Simulation summary

an O vacancy with added H near the interface of SiO2 on Si0.75Ge0.25(001) strained to Si, 1.8 Å into the amorphous SiO2 from interface 1
functional: HISS
remark: one site in one model; shallow levels aren't counted; its depth differs with its charge
stable charge state q at E_F = E_V (Si0.75Ge0.25): 1 e
stable charge state at the CBM of Si0.75Ge0.25: -1 e

W on Si's site near the interface of pseudomorphic Si0.75Ge0.25 on Si(001), 2.1 Å into the Si0.75Ge0.25 from interface 1, at a site bonded to 4 Si
functional: TASK
remark: one site in one model; shallow levels aren't counted
stable charge state q at E_F = E_V (Si0.75Ge0.25): 0.00 e
stable charge state at the CBM of Si0.75Ge0.25: -1 e